DFT results

| formula | space group | case | method | remark | ΔEf [eV] |
|---|---|---|---|---|---|
| HgCd2S2Se | P3m1 | neutral H in an interstitial position (H_i), 24 atoms per supercell, pure elements as reference | PBE | - | 0.82 |
| TiSiC2 | P3m1 | neutral Ti interstitial (Ti_i), 36 atoms per supercell, pure elements as reference | PBEsol | - | 1.68 |
| sulvanite-type copper tantalum selenide | - | neutral Se-site vacancy (V_Se), 32 atoms per supercell, pure elements as reference | PET-OMat-S (machine-learned potential) | - | 3.66 |
| ZnY2S4 thiospinel | - | neutral S-site vacancy (V_S), 28 atoms per supercell, pure elements as reference | MACE-MPA-0 (machine-learned potential) | - | 3.87 |
| Zn2STe | R3m | neutral Zn-on-Te antisite defect (Zn_Te), 28 atoms per supercell, pure elements as reference | PBE+D3 | doubtful: it includes the strain energy of another functional's geometry | 2.71 |
| In4TeSe2S | R3m | neutral In interstitial (In_i), 32 atoms per supercell, pure elements as reference | LDA | doubtful: it includes the strain energy of another functional's geometry | 0.98 |
| Ga2TeSe | P-6m2 | neutral Li in an interstitial position (Li_i), 32 atoms per supercell, pure elements as reference | PET-OMAD-S+D3(BJ) (machine-learned potential) | - | -0.82 |
| Ga3Al2As4Sb | R3m | neutral Sb-on-As antisite (site 4 of 4), 30-atom cell, from the pure elements | PET-OMat-S (machine-learned potential) | - | 0.75 |
| GaAlP2 | R3m | neutral Ga-on-P antisite (next to 1 Al and 3 Ga), 28-atom cell, from the pure elements | rSCAN | doubtful: it includes the strain energy of another functional's geometry | 3.20 |
| NaCl-type scandium monoantimonide | - | neutral Sb-site vacancy (V_Sb), Sb-rich environment, 32 atoms per supercell | MACE-MPA-0 (machine-learned potential) | - | 2.66 |
| CaSrF4 | P4/mmm | neutral Sr-site vacancy (V_Sr), 48 atoms per supercell, pure elements as reference | PW91 | doubtful: it includes the strain energy of another functional's geometry | 13.95 |
| Ni4CoSi10 | Immm | neutral Ni-site vacancy (V_Ni) (site 1 of 2), 30 atoms per supercell, pure elements as reference | r²SCAN+rVV10 | doubtful: it includes the strain energy of another functional's geometry | 2.82 |
| MoW3Se5Te3 | P3m1 | neutral Te-site vacancy (V_Te) (site 1 of 3), 36 atoms per supercell, pure elements as reference | rev-vdW-DF2 | - | 1.92 |
| NbTaLi2O6 | R3 | neutral F in an interstitial position (F_i), 40 atoms per supercell, pure elements as reference | PBE | - | 0.98 |
| MoAsI | P63mc | neutral I-on-As antisite defect (I_As), 24 atoms per supercell, pure elements as reference | rev-vdW-DF2 | - | 0.18 |
| niobium(II) oxide | Pm-3m | neutral Nb-site vacancy (V_Nb), O-rich environment, 24 atoms per supercell | r²SCAN+rVV10 | doubtful: it includes the strain energy of another functional's geometry | -2.58 |